tetragonal ZrTiO4 (100) in I-4m2, 5.8 Å film; LDA; ionisation energy 6.92 eV
tetragonal Cd2SSe (100) in P4/nmm, 10.0 Å film; r2SCAN; ionisation energy 4.71 eV
Sb2SeTe2 in R-3m, sheet, 2 layers; HSE06; ionisation energy 5.31 eV
monoclinic SrSO3 (010) in P21/m, 7.9 Å film; vdW-DF2; ionisation energy 6.15 eV